Relaxed structures from a DFT study of interstitial C near the interface of SiO2 on the polar faces of 4H-SiC

They can include metastable forms and reference structures, such as a clean host or a free molecule. Learned potentials proposed many of the starting structures, and made any amorphous part.

A periodic cell (C183H16O126Si240, charge +2), relaxed in HSE06:
565
Lattice="10.6704 11.089 0 -11.524 11.089 0 -0.8096 0.6209 25.9901" pbc="T T T"
C 4.056 4.638 0.524
C 3.629 15.725 0.514
C 3.163 7.629 0.639
C 2.739 18.714 0.642
C 0.966 5.304 0.731
C -4.945 6.866 0.715
C 6.151 6.865 0.716
C -2.826 9.031 0.724
C 8.27 9.032 0.714
C -3.565 12.137 0.749
C 7.534 12.137 0.741
C -6.597 12.73 0.667
C 4.504 12.725 0.656
C 0.54 16.391 0.738
C 1.885 2.383 0.776
C -1.085 3.053 0.799
C -1.918 6.068 0.82
C 0.177 8.293 0.818
C -5.799 9.82 0.805
C 5.303 9.818 0.791
C -8.783 10.56 0.776
C 2.313 10.564 0.771
C -0.679 11.205 0.784
C 10.421 11.204 0.778
C 1.456 13.473 0.776
C -1.513 14.144 0.808
C -4.495 14.981 0.795
C 6.602 14.981 0.788
C -2.343 17.158 0.821
C -0.246 19.379 0.819
Si 2.746 5.857 1.183
Si 3.197 13.988 1.243
Si 2.322 16.941 1.184
Si -6.225 8.087 1.348
Si 4.872 8.089 1.343
Si -4.068 10.328 1.289
Si 7.031 10.329 1.28
Si -7.903 13.992 1.253
Si -5.79 16.221 1.309
Si 5.306 16.22 1.302
Si 0.603 3.582 1.394
Si -2.364 4.32 1.4
Si -0.231 6.587 1.446
Si -3.247 7.321 1.364
Si 1.889 8.823 1.354
Si -1.119 9.502 1.394
Si -7.069 11.046 1.378
Si 4.031 11.045 1.368
Si -10.069 11.752 1.393
Si 1.029 11.754 1.395
Si -4.931 13.267 1.366
Si 6.167 13.266 1.358
Si 0.178 14.67 1.403
Si -2.79 15.411 1.408
Si -3.674 18.412 1.36
Si 1.465 19.907 1.359
Si -1.545 20.59 1.387
Si -1.896 12.457 1.516
Si 9.203 12.456 1.507
Si -0.656 17.674 1.451
C 2.748 5.844 3.132
C 2.321 16.932 3.136
C -3.225 7.32 3.244
C -6.223 8.072 3.229
C 4.876 8.073 3.225
C 1.902 8.807 3.238
C -4.066 10.314 3.206
C 7.033 10.313 3.198
C 4.033 11.037 3.245
C 6.165 13.241 3.242
C -7.906 13.989 3.176
C 3.191 13.989 3.17
C -5.797 16.201 3.208
C 5.298 16.201 3.202
C -3.65 18.408 3.243
C 1.477 19.894 3.245
C 0.617 3.61 3.271
C -2.364 4.357 3.271
C -0.224 6.572 3.297
C -1.101 9.524 3.272
C -7.065 11.038 3.255
C -10.057 11.757 3.271
C 1.038 11.759 3.272
C -1.925 12.479 3.349
C 9.174 12.478 3.34
C -4.932 13.241 3.251
C 0.189 14.699 3.278
C -2.79 15.447 3.279
C -0.651 17.66 3.303
C -1.526 20.61 3.268
Si 2.338 4.127 3.825
Si 4.446 6.342 3.827
Si -4.509 8.572 3.842
Si 6.591 8.572 3.838
Si 4.881 14.477 3.844
Si 1.911 15.215 3.83
Si 4.018 17.43 3.829
Si 0.209 1.896 3.924
Si -0.655 4.844 3.894
Si -3.663 5.594 3.857
Si 1.494 7.074 3.852
Si -1.519 7.805 3.892
Si -7.493 9.308 3.873
Si 3.604 9.309 3.865
Si 0.616 10.027 3.884
Si -2.374 10.753 3.91
Si 8.725 10.751 3.901
Si -5.356 11.52 3.872
Si 5.742 11.519 3.861
Si -8.342 12.269 3.864
Si 2.757 12.27 3.858
Si -0.219 12.986 3.931
Si -3.228 13.724 3.903
Si 7.869 13.722 3.892
Si -6.216 14.477 3.851
Si -1.081 15.934 3.904
Si -4.088 16.685 3.863
Si 1.068 18.161 3.86
Si -1.944 18.894 3.894
Si 0.19 21.115 3.885
C 2.343 4.124 5.735
C -3.657 5.595 5.748
C 4.454 6.341 5.732
C 1.492 7.073 5.745
C -4.509 8.567 5.74
C 6.592 8.564 5.739
C 4.885 14.47 5.743
C 1.912 15.214 5.744
C 4.024 17.432 5.732
C 0.201 1.896 5.798
C -0.655 4.848 5.772
C -1.515 7.807 5.772
C -7.491 9.305 5.768
C 3.606 9.305 5.757
C 0.62 10.03 5.775
C -2.374 10.759 5.791
C 8.725 10.754 5.781
C -5.355 11.509 5.765
C 5.743 11.506 5.751
C -8.341 12.261 5.764
C 2.757 12.263 5.758
C -0.227 12.987 5.806
C -3.228 13.723 5.785
C 7.869 13.72 5.772
C -6.212 14.469 5.752
C -1.083 15.938 5.785
C -4.082 16.685 5.758
C 1.064 18.161 5.758
C -1.939 18.896 5.778
C 0.196 21.118 5.779
Si 0.64 3.627 6.377
Si -2.371 4.36 6.369
Si 2.76 5.844 6.373
Si -0.217 6.578 6.364
Si -3.234 7.326 6.358
Si -6.214 8.066 6.37
Si 4.883 8.068 6.36
Si 1.907 8.798 6.38
Si -1.087 9.531 6.395
Si -4.083 10.277 6.397
Si 7.015 10.28 6.387
Si -7.061 11.026 6.393
Si 4.037 11.027 6.381
Si -10.043 11.757 6.403
Si 1.057 11.756 6.398
Si -1.944 12.489 6.397
Si 9.152 12.484 6.381
Si -4.939 13.229 6.385
Si 6.158 13.227 6.371
Si -7.913 13.979 6.383
Si 3.187 13.981 6.383
Si 0.209 14.716 6.393
Si -2.797 15.45 6.382
Si -5.794 16.197 6.362
Si 5.301 16.199 6.357
Si 2.335 16.932 6.385
Si -0.645 17.667 6.379
Si -3.656 18.416 6.364
Si 1.48 19.886 6.392
Si -1.51 20.621 6.396
C -2.364 4.356 8.247
C -0.212 6.581 8.239
C -3.235 7.332 8.233
C 5.3 16.201 8.241
C -3.653 18.42 8.25
C 0.648 3.626 8.255
C 2.757 5.841 8.27
C -6.211 8.063 8.265
C 4.886 8.067 8.254
C -9.19 8.795 8.286
C 1.908 8.796 8.269
C -1.084 9.534 8.277
C -4.082 10.28 8.288
C 7.016 10.284 8.278
C -7.061 11.022 8.292
C 4.038 11.022 8.277
C -10.042 11.758 8.294
C 1.057 11.756 8.285
C -1.943 12.49 8.278
C 9.154 12.479 8.255
C -4.939 13.22 8.275
C 6.155 13.217 8.254
C -7.909 13.969 8.284
C 3.189 13.975 8.28
C 0.21 14.715 8.28
C -2.793 15.448 8.267
C -5.793 16.195 8.255
C 2.333 16.93 8.283
C -0.642 17.668 8.263
C -1.505 20.624 8.283
Si -1.055 3.105 8.841
Si -1.934 6.114 8.815
Si 6.566 14.947 8.828
Si -2.358 17.191 8.845
Si 1.05 5.344 8.898
Si -4.932 6.83 8.882
Si -7.906 7.564 8.914
Si 3.187 7.565 8.898
Si 0.2 8.299 8.888
Si -2.797 9.043 8.893
Si -5.787 9.781 8.917
Si 5.311 9.788 8.903
Si -8.764 10.521 8.915
Si 2.337 10.519 8.9
Si -11.758 11.267 8.904
Si -0.656 11.263 8.896
Si -3.647 12.003 8.915
Si 7.45 12.012 8.904
Si -6.636 12.74 8.941
Si 4.459 12.741 8.929
Si -9.613 13.488 8.92
Si 1.489 13.485 8.914
Si -1.496 14.208 8.883
Si -4.516 14.946 8.854
Si -7.501 15.693 8.892
Si 3.61 15.696 8.912
Si 0.631 16.435 8.915
Si -5.363 17.926 8.862
Si -0.226 19.386 8.906
Si -3.221 20.148 8.881
C -1.038 3.09 10.702
C -1.933 6.117 10.663
C -4.524 14.942 10.729
C 6.56 14.937 10.678
C -2.364 17.196 10.718
C 1.048 5.338 10.807
C -4.93 6.828 10.779
C -7.901 7.565 10.821
C 3.193 7.563 10.804
C 0.199 8.289 10.778
C -2.795 9.039 10.786
C -5.785 9.779 10.821
C 5.315 9.787 10.807
C -8.766 10.52 10.805
C 2.339 10.514 10.786
C -11.759 11.272 10.799
C -0.654 11.266 10.781
C -3.638 12.005 10.823
C 7.456 12.019 10.815
C -9.61 13.494 10.831
C 1.491 13.487 10.812
C -1.496 14.206 10.779
C -7.51 15.69 10.798
C 3.615 15.694 10.819
C 0.632 16.428 10.823
C -5.362 17.927 10.76
C -0.231 19.373 10.806
C -3.219 20.161 10.777
C -6.631 12.739 10.88
C 4.459 12.737 10.858
Si -2.361 4.351 11.081
Si -2.803 15.456 11.228
Si -5.797 16.185 11.302
Si -3.642 18.435 11.305
Si -1.505 1.426 11.445
Si 0.606 3.618 11.447
Si -5.322 5.091 11.381
Si 2.748 5.845 11.43
Si -0.26 6.557 11.382
Si -3.213 7.293 11.374
Si 4.891 8.074 11.432
Si -9.192 8.795 11.42
Si 1.899 8.796 11.401
Si -1.077 9.534 11.377
Si -4.071 10.267 11.422
Si 7.018 10.298 11.42
Si -10.047 11.761 11.404
Si 1.06 11.751 11.386
Si -1.923 12.487 11.44
Si 6.182 13.258 11.44
Si 0.205 14.7 11.444
Si -0.669 17.637 11.419
Si -1.498 20.633 11.392
Si -6.193 8.055 11.457
Si -7.071 10.989 11.474
Si 4.027 10.998 11.463
Si -4.901 13.238 11.461
Si -7.919 13.982 11.493
Si 3.181 13.986 11.489
Si 2.347 16.93 11.45
C -2.351 4.331 12.804
C -2.842 15.485 13.057
C -1.069 9.538 13.247
C 1.078 11.74 13.237
C -5.789 16.192 13.203
C -3.644 18.438 13.228
C -5.273 5.079 13.262
C 2.762 5.857 13.338
C -0.286 6.522 13.283
C -3.193 7.259 13.268
C -9.212 8.791 13.298
C 1.882 8.785 13.277
C -4.066 10.263 13.308
C 7.02 10.302 13.309
C -10.04 11.763 13.263
C -0.702 17.585 13.34
C -1.501 20.634 13.266
C -1.507 1.448 13.422
C 0.572 3.62 13.402
C -6.175 8.049 13.399
C 4.906 8.07 13.373
C -7.071 10.972 13.4
C 4.032 10.976 13.385
C -1.899 12.493 13.376
C -4.86 13.252 13.415
C 6.201 13.271 13.373
C 0.184 14.678 13.355
Si -4.076 16.708 13.412
C 2.368 16.941 13.355
C -7.917 14.012 13.469
C 3.17 14.001 13.454
Si -0.901 4.786 13.834
Si -3.453 5.429 13.78
Si -1.5 7.8 13.827
Si -1.914 18.893 13.842
Si -2.736 2.879 13.865
Si -6.532 6.292 13.918
Si 4.495 6.335 13.876
Si 1.407 7.07 13.88
Si -4.43 8.51 13.941
Si 6.627 8.581 13.931
Si -10.469 10.042 13.885
Si 0.627 10.031 13.865
Si -2.351 10.743 13.902
Si 8.733 10.776 13.915
Si -5.342 11.488 13.935
Si 2.752 12.225 13.945
Si -3.073 13.855 13.949
Si -6.144 14.496 13.943
Si -1.216 15.802 13.921
Si 1.015 18.155 13.903
Si 0.23 1.87 13.987
Si 2.248 4.19 14.027
Si -7.533 9.203 14.037
Si 3.547 9.225 14.018
Si 5.744 11.534 13.954
Si -8.354 12.229 13.953
Si -0.16 12.926 13.959
Si 4.931 14.504 13.955
Si 1.843 15.271 14.024
C -2.372 4.402 15.122
H 1.265 7.132 15.332
H 0.854 18.241 15.348
C -2.152 14.873 15.367
O -6.301 6.16 15.548
O 4.778 6.191 15.501
O -1.556 7.927 15.458
O -10.421 10.214 15.533
O 0.69 10.186 15.51
O -2.364 10.491 15.535
O 8.728 10.503 15.544
O -2.041 18.996 15.467
O 0.435 1.658 15.649
O -4.112 8.548 15.572
O 6.964 8.563 15.557
O 3.34 8.923 15.639
O -5.429 11.474 15.56
O 5.641 11.531 15.57
O -8.562 12.118 15.584
O 2.565 12.076 15.575
O 0.055 12.715 15.601
O 5.088 14.718 15.586
O -5.882 14.797 15.562
O 1.554 15.569 15.637
O 2.012 4.468 15.651
O -7.751 8.935 15.664
H -2.879 15.567 15.807
Si -2.614 8.979 16.101
Si -3.068 20.091 16.104
H -2.389 4.441 16.207
Si -9.988 11.637 16.212
Si 1.131 11.609 16.188
H -1.608 14.386 16.172
Si 4.758 16 16.516
Si -6.337 16.058 16.464
H -0.693 1.736 17.099
Si 2.423 5.118 17.076
O 2.476 6.726 17.078
Si -8.035 8.228 17.113
Si 3.084 8.236 17.099
Si -5.381 11.708 17.117
Si 5.782 11.842 17.134
Si 1.963 16.215 17.077
O 1.985 17.832 17.081
O 7.03 12.839 17.326
O -4.226 12.822 17.429
O -7.604 15.625 17.358
O 3.443 15.661 17.391
O -5.284 16.464 17.637
O -4.828 5.268 17.653
O -2.377 8.915 17.67
O -6.745 12.42 17.691
O 4.455 12.565 17.729
O -2.805 20.043 17.67
O -6.598 8.128 17.836
O 4.538 8.16 17.794
O -9.844 11.519 17.818
O 1.244 11.463 17.797
O -5.078 10.327 17.873
O 6.037 10.403 17.852
O -1.072 1.5 17.954
C -1.239 12.728 17.979
O -9.016 9.105 18.062
O 2.09 9.071 18.063
O -1.612 11.679 18.109
O 1.571 4.571 18.334
O 1.07 15.675 18.313
Si 8.19 13.217 18.383
O -2.353 3.75 18.471
Si 5.551 9.08 18.641
O -3.068 14.946 18.582
O -2.134 6.45 18.666
Si -5.539 8.985 18.674
Si -3.99 13.654 18.763
O -2.609 17.615 18.766
Si -2.705 7.945 18.911
Si -9.6 10.337 18.93
Si 1.492 10.3 18.933
Si -3.156 19.142 18.95
O -4.318 8.012 19.052
Si -6.924 13.196 19.084
Si 4.118 13.31 19.132
O -5.601 14.332 19.117
O -4.764 19.176 19.063
Si -5.635 16.099 19.19
Si -5.191 5.025 19.254
O 2.554 13.696 19.27
Si -2.363 5.041 19.446
O -8.307 13.894 19.379
O 5.048 14.573 19.413
Si 1.458 14.81 19.64
Si -2.887 16.253 19.566
Si 1.959 3.789 19.704
O 0.079 10.01 19.656
O -0.32 21.139 19.684
H -6.219 5.935 19.75
O 7.759 12.547 19.789
H -6.898 16.523 19.762
O -3.593 12.685 19.939
O -6.216 9.509 20.034
O 4.832 9.548 19.987
O -3.828 5.184 20.116
O -8.53 10.719 20.118
O 0.659 2.997 20.231
O -2.037 8.56 20.23
O 2.508 10.659 20.158
O -6.453 12.217 20.244
O 0.089 14.113 20.174
O -4.402 16.395 20.179
O 4.529 12.25 20.266
O -2.475 19.752 20.253
O -1.227 4.833 20.568
Si -7.001 10.742 20.683
Si 4.055 10.773 20.675
O -1.795 15.915 20.67
Si -1.031 9.684 20.786
Si -1.409 20.814 20.837
O 2.46 4.778 20.898
O 2.001 15.753 20.866
O -1.933 10.983 21.178
Si -0.452 3.602 21.28
O 9.279 11.009 21.336
Si -2.896 12.263 21.35
Si 8.266 12.276 21.293
Si -0.936 14.677 21.301
O -1.509 2.48 21.71
O -1.967 13.527 21.736
O 1.033 6.763 21.781
O 0.618 17.784 21.761
O -0.305 9.058 22.088
O -0.661 20.099 22.076
Si 1.649 5.327 22.207
O -6.577 10.718 22.235
O 4.543 10.695 22.214
O 6.943 12.056 22.219
Si 1.234 16.341 22.175
O -4.164 12.025 22.323
O 0.438 4.258 22.482
O -0.013 15.309 22.479
Si 0.157 7.684 22.786
Si -0.23 18.72 22.776
Si -5.49 11.534 23.141
Si 5.638 11.548 23.071
O -1.144 6.809 23.229
O -1.552 17.875 23.225
O 2.528 5.567 23.537
O 2.11 16.588 23.506
O 4.794 12.667 23.839
O -6.314 12.685 23.868
O -2.261 4.463 24.122
O 1.111 7.971 24.063
O -2.691 15.548 24.126
O 0.725 19.003 24.053
O -7.465 14.8 24.227
O 3.685 14.793 24.238
O -1.347 2.03 24.329
O -6.026 6 24.326
O -7.163 8.192 24.287
O 3.92 8.178 24.287
O -4.423 8.252 24.302
O 6.172 10.663 24.298
O -1.767 13.126 24.34
O -6.45 17.082 24.334
O -4.86 19.343 24.302
O -8.723 10.116 24.351
O 2.389 10.131 24.354
O -2.412 10.399 24.353
O -4.973 10.639 24.357
O -11.103 11.246 24.353
O -0.009 11.248 24.356
O -8.908 12.668 24.388
O 2.193 12.679 24.381
O -2.813 21.463 24.359
Si -1.515 5.883 24.496
Si -1.935 16.966 24.501
Si -7.856 16.281 24.634
Si 3.251 16.266 24.619
Si -5.782 7.519 24.84
Si 5.309 7.519 24.841
Si -8.657 8.564 24.786
Si 2.431 8.577 24.784
Si -7.473 13.312 24.781
Si 3.648 13.297 24.762
Si -3.79 9.673 24.868
Si 7.311 9.677 24.851
Si -9.606 11.319 24.927
Si 1.494 11.33 24.921
Si -1.471 11.634 24.917
Si 9.627 11.629 24.907
Si -2.301 3.124 25.066
Si -2.726 14.213 25.079
O -0.102 5.68 25.309
O -0.528 16.759 25.317
O -2.555 6.763 25.378
O -4.074 13.229 25.363
O 7.02 13.234 25.356
O -2.977 17.849 25.377
H 0.997 3.012 25.671
H -0.653 8.871 25.714
H -6.643 10.448 25.704
H 4.464 10.449 25.689
H 0.562 14.103 25.672
H -5.271 15.592 25.691
H 5.824 15.59 25.684
H -1.074 19.953 25.715
